First-principles data

Q: What does rev-vdW-DF2 give for the band of the Hf-O stretch of O bonded to Hf and La (mixed with the Si-O stretch of OH bonded to Hf and Si; one mode per cell) at the reacting site after the step La-O-H* + HfCl4 → La-O-HfCl3* + HCl (earlier: LaCp3 binds at O-H and loses Cp as CpH, then H2O replaces the grafted group's Cp with OH, releasing CpH (twice)) on SiO2(101) (α-cristobalite, 4.9 single silanols/nm²) (computational cell 1.6 nm² in area) (remark: the product may have lower forms)?
A: The bond length averaged over the stretching bonds is 1.846 Å.